Calculated properties

Q: What does HSE06 give for Ca2Rh3As (space group R-3m) (-0.5% biaxial strain in the (0001) plane)?
A: The volume is 17.3 Å3/atom.

Task: estimate the PET-MAD-S 1.6 (machine-learned potential) result for ordered HgS0.875Se0.125 (space group No. 156) (remark: without LO-TO splitting).
Answer: top zone-centre optical mode 276 1/cm

Task: estimate the HSE06 result for BaAlAs2O8 (space group No. 164) (on the lattice of BaAlP2O8).
Answer: minimum optical phonon frequency ω_min at the Γ point (imaginary modes negative) -157.6 1/cm

Q: What does r2SCAN give for IrRh7 (space group No. 225)?
A: The DOS near EF (about ±0.2 eV) is 1.266 states/eV per atom.

Task: estimate the HSE06 result for Pb4SSe2Te (space group R3m) (remark: doubtful).
Answer: directional harmonic mean hole mass ⟨1/mh*⟩⁻¹ 0.140 m0

Q: What does r²SCAN+D3(BJ) give for Se (space group No. 152) (remark: doubtful: it relaxed to a cell whose proportions differ from the given one's by over 8%; without LO-TO splitting)?
A: The top zone-centre optical mode is 234 1/cm.
In the lab, Se (P3121) shows a highest zone-centre phonon of 237 cm⁻¹ (trigonal, A1 Raman).

Q: What does PBEsol give for ordered Hf0.5Zr0.5RhAs (space group No. 160) (remark: doubtful)?
A: The low-frequency dielectric constant is 22.6.

Task: estimate the PBEsol result for BiGaF6 (space group R-3) (+0.5% biaxial strain in the (11-20) plane).
Answer: minimum optical phonon frequency ω_min at the Γ point (imaginary modes negative) 97.77 1/cm